Simulation summary

Si (Fd-3m) doped with 1.56 at.% substitutional Mg (7.7×10²⁰ cm⁻³) (periodically doped with neutral impurities, r2SCAN cell parameters from before doping, excluding SOC) was studied in r2SCAN meta-GGA (remark: not checked against measurements; its carriers are neither clearly free nor bound; the valence band edge is ill-defined), where its shift on doping of the lowest level into which the valence band edge splits (minority spin) equals -0.367 eV, its spectral weight of the lowest level into which the valence band edge splits (minority spin) equals 47 %, its shift on doping of the second-lowest level into which the valence band edge splits (minority spin) equals 0.502 eV and its spectral weight of the second-lowest level into which the valence band edge splits (minority spin) equals 51 %.
Within HSE06 on r2SCAN geometries, BAs:Cd (F-43m, N_Cd = 5.7×10²⁰ cm⁻³, 1.56% of B sites) (periodically doped with neutral impurities, r2SCAN cell parameters from before doping, excluding SOC) (remark: not checked against measurements; its carriers are neither clearly free nor bound; the valence band edge is ill-defined) is found to have a shift on doping of the lowest level into which the valence band edge splits of -0.427 eV, a spectral weight of the lowest level into which the valence band edge splits of 36 %, a shift on doping of the second-lowest level into which the valence band edge splits of 0.325 eV and a spectral weight of the second-lowest level into which the valence band edge splits of 62 %.
Within r2SCAN meta-GGA, MgZnO2:W (space group Pmc2₁) with W substituting 12.5% of Zn, [W_Zn] = 2.6×10²¹ cm⁻³ (chemically ordered alloy, neutral supercell dopants, host r2SCAN lattice constants, m site symmetry, SOC neglected) (remark: not checked against measurements; the host is distorted throughout the cell; another form is close in energy, and other methods may prefer it; the valence band edge is ill-defined) is found to have a shift on doping of the lowest level into which the valence band edge splits (majority spin) of -0.529 eV, a spectral weight of the lowest level into which the valence band edge splits (majority spin) of 10 %, a shift on doping of the second-lowest level into which the valence band edge splits (majority spin) of -0.078 eV and a spectral weight of the second-lowest level into which the valence band edge splits (majority spin) of 41 %.
C-doped InAlP2 (P-4m2, 1.4×10²¹ cm⁻³, 12.5% of In sites substituted) (chemically ordered alloy, neutral supercell dopants, host r2SCAN lattice constants, m site symmetry, SOC neglected) was studied in LAK on r2SCAN geometries (remark: not checked against measurements; another form is close in energy, and other methods may prefer it), where its shift on doping of the lowest level into which the valence band edge splits (majority spin) equals -0.175 eV, its spectral weight of the lowest level into which the valence band edge splits (majority spin) equals 10 %, its shift on doping of the second-lowest level into which the valence band edge splits (majority spin) equals -0.019 eV, its spectral weight of the second-lowest level into which the valence band edge splits (majority spin) equals 39 %, its shift on doping of the third-lowest level into which the valence band edge splits (majority spin) equals 0.256 eV and its spectral weight of the third-lowest level into which the valence band edge splits (majority spin) equals 11 %.
MgZnO2:Hf (space group Pmc2₁) with Hf substituting 12.5% of Mg, [Hf_Mg] = 2.6×10²¹ cm⁻³ (chemically ordered alloy, neutral supercell dopants, host r2SCAN lattice constants, m site symmetry, SOC neglected) was studied in r2SCAN meta-GGA (remark: not checked against measurements; the host is distorted throughout the cell), where its shift on doping of the lowest level into which the valence band edge splits equals -0.431 eV, its spectral weight of the lowest level into which the valence band edge splits equals 28 %, its shift on doping of the second-lowest level into which the valence band edge splits equals -0.051 eV and its spectral weight of the second-lowest level into which the valence band edge splits equals 46 %.
4H-SiC (P63mc) with Tl on 6.25% of the Si sites (3.0×10²¹ cm⁻³) (periodic array of neutral dopants, site beside 4 C (hexagonal), at the undoped r2SCAN lattice, site symmetry 3m, no spin-orbit coupling) was studied in TASK on r2SCAN geometries (remark: not checked against measurements; another form is close in energy, and other methods may prefer it; its carriers are neither clearly free nor bound; the valence band edge is ill-defined), where its shift on doping of the lowest level into which the valence band edge splits (majority spin) equals -0.306 eV, its spectral weight of the lowest level into which the valence band edge splits (majority spin) equals 60 %, its shift on doping of the second-lowest level into which the valence band edge splits (majority spin) equals 0.646 eV and its spectral weight of the second-lowest level into which the valence band edge splits (majority spin) equals 29 %.
Within LAK on r2SCAN geometries, O-doped Si3Ge (P-4m2, 2.08% of Si sites substituted, 7.5×10²⁰ cm⁻³) (ordered alloy, periodic neutral dopants, 2Si+2Ge neighbor site, undoped r2SCAN lattice parameters, site sym. mm2, w/o SOC) (remark: not checked against measurements) is found to have a shift on doping of the lowest level into which the valence band edge splits of -0.174 eV, a spectral weight of the lowest level into which the valence band edge splits of 74 %, a shift on doping of the second-lowest level into which the valence band edge splits of 0.671 eV and a spectral weight of the second-lowest level into which the valence band edge splits of 17 %.
Within r2SCAN on r2SCAN+rVV10 geometries, γ-InSe (R3m) with P on 3.12% of the Se sites (5.3×10²⁰ cm⁻³) (bulk layered crystal, periodic array of neutral dopants, site beside 3 In (in its layer's lower half, along z), at the undoped r2SCAN+rVV10 lattice, site symmetry 3m, no spin-orbit coupling) (remark: not checked against measurements; another form is close in energy, and other methods may prefer it) is found to have a shift on doping of the lowest level into which the valence band edge splits of -0.532 eV, a spectral weight of the lowest level into which the valence band edge splits of 8 %, a shift on doping of the second-lowest level into which the valence band edge splits of 0.125 eV and a spectral weight of the second-lowest level into which the valence band edge splits of 91 %.